Computed values

Q: What does r2SCAN+rVV10 give for monoclinic TiMo$_2$Te$_6$ (C2/m, #12)?
A: The reflectance trough wavelength is 690 nm and the reflectance at the dip is 37 %.

Task: estimate the r2SCAN meta-GGA result for hexagonal MgTi$_4$GaC$_2$ (P$\bar{6}$m2, #187).
Answer: reflectance trough wavelength 430 nm and reflectance at the dip 39 %